HfTiZr₂O₈ [P1̄] by r2SCAN (remark: doubtful: it includes the strain energy of another functional's geometry) => excess enthalpy over a mechanical mixture of P21/c HfZrO₄ and P21/c TiZrO₄ 7.898 meV atom⁻¹